First-principles data

According to RPBE, diffusion of the pair of substitutional S and a vacancy on Al sites along the Σ3 (111)[1-10] symmetric tilt grain boundary in CsCl-type IrAl (remark: not checked against measurements) has a defect segregation energy with respect to bulk IrAl (negative = bound) of 0.19 eV.